Computed values

ε-titanium monoxide by v2-sregTM -> theoretical band-gap energy 0.00 eV
ordered Cd0.4Hg0.6Te (R3m) by HISS -> theoretical band-gap energy 0.74 eV
BAlAs2 (Pmm2) by r²SCAN -> theoretical band-gap energy 0.58 eV
NaAgCdSiTe4 (I-4), on the lattice of NaAgZnSiTe4 by HISS -> theoretical band-gap energy 2.60 eV
Zn5Se2Te3 (R3m) by HSE06 -> theoretical band-gap energy 1.55 eV
titanium dioxide (Ibam) by r²SCAN -> theoretical band-gap energy 3.91 eV; vs experimental value: TiO2 (anatase, I41/amd): band gap 3.2 eV
Mg3Hf2TiIr3Ga3 (Imm2), +3.6% biaxial strain in the (001) plane, other dimensions held by HSE06 -> theoretical band-gap energy 1.27 eV
ZnO (F-43m), -2.4% uniaxial strain along [001] by GW (G0W0@r²SCAN) -> theoretical band-gap energy 2.26 eV; vs experimental value: unstrained ZnO (zinc blende, F-43m): band gap 3.27 eV